Simulation summary

## tetragonal MnTiCa2O6 in P4/mmm, at 4 GPa
DFT (LDA) results
remark: not the ground state; doubtful
N(E) within ~0.2 eV of EF: 0.100 states/eV per atom
spin polarization ratio near the Fermi energy: 77.71 %

## orthorhombic VW2ZrSi4 in Pmm2, at 4 GPa
DFT-PBE results
N(E) within ~0.2 eV of EF: 0.521 states/eV per atom

## hexagonal AgSc2SiN4 in P-6m2
DFT-PBEsol results
remark: doubtful
N(E) within ~0.2 eV of EF: 0.166 states/eV per atom

## niobium(IV) telluride, 2D slab
DFT-PBE results
N(E) within ~0.2 eV of EF: 0.733 states/eV per atom

## hexagonal FeCo in P-6m2, applied [0001]–[11-20] shear of +4.5%
DFT-PBEsol results
remark: not the ground state
N(E) within ~0.2 eV of EF: 1.548 states/eV per atom
spin polarization ratio near the Fermi energy: -63.12 %
maximum spin magnetic moment on a single atom: 2.437 μB
experiment: unstrained FeCo (Pm-3m): ordered moment = 2.9 μB (for Fe, ordered alloy, neutron diffraction and magnetometer)

## CeVO3 in Pm-3m
TPSS results
N(E) within ~0.2 eV of EF: 1.582 states/eV per atom
spin polarization ratio near the Fermi energy: 90.58 %
maximum spin magnetic moment on a single atom: 1.556 μB

## cubic GaCuK2Cl6 in Fm-3m
DFT-PBEsol results
remark: doubtful
N(E) within ~0.2 eV of EF: 0.088 states/eV per atom

## Fe2CoPt3Ni2 in Pmm2, +4.5% shear strain between [001] and [010]
DFT-PBE results
N(E) within ~0.2 eV of EF: 0.670 states/eV per atom
spin polarization ratio near the Fermi energy: -49.57 %
maximum spin magnetic moment on a single atom: 3.058 μB
energy difference ΔE with respect to the unstrained lattice: 9.441 meV/atom
shear stress σs: 5.129 GPa

## trigonal Al2CdCSi in P3m1, at 3 GPa
DFT-r2SCAN results
N(E) within ~0.2 eV of EF: 0.318 states/eV per atom

## trigonal Ta2ZrC3 in P-3m1, under uniaxial strain of +2.4% in the [0001] direction
optB88-vdW results
N(E) within ~0.2 eV of EF: 0.305 states/eV per atom

## cubic AuSc3N in Pm-3m
DFT-PBEsol results
N(E) within ~0.2 eV of EF: 1.315 states/eV per atom

## SnMoS2Se2, sheet
optB86b-vdW results
remark: doubtful
N(E) within ~0.2 eV of EF: 0.383 states/eV per atom

## tetragonal MoW2Ta2 in I4mm
BLYP results
N(E) within ~0.2 eV of EF: 0.524 states/eV per atom

## tetragonal Co3Ru3TiTa in P4mm
DFT-r2SCAN results
N(E) within ~0.2 eV of EF: 1.105 states/eV per atom

## trigonal Al2MgCSi in P3m1, at 3 GPa
WC results
N(E) within ~0.2 eV of EF: 0.167 states/eV per atom

## trigonal AgLi2HF2 in P-3m1
WC results
remark: doubtful
N(E) within ~0.2 eV of EF: 0.081 states/eV per atom